r²SCAN gives the point defect V_Ge^{0} in Ti3Pt3GeSi2 (#44) (36-atom cell, chemical potentials of the pure elements) a defect formation enthalpy ΔHf of 4.1 eV.
r²SCAN+SOC predicts that the point defect In_i^{0} in InGaBP3 (#44) (30-atom cell, chemical potentials of the pure elements) (remark: doubtful: it includes the strain energy of another functional's geometry) has a defect formation enthalpy ΔHf of 1.6 eV.